magnesium cadmium selenide MgCdSe2 (#160), +1% biaxial strain parallel to (10-10), zero out-of-plane strain; PBE; elastic strain energy 1.758 meV per atom; average in-plane stress (tensile positive) 0.976 GPa